Calculated properties

HSE06 run on potassium palladium sulfide K2PdS2 (Cmc2_1), (010) surface plane, 17.2 Å film finished: E_vac − E_CBM = 2.4 eV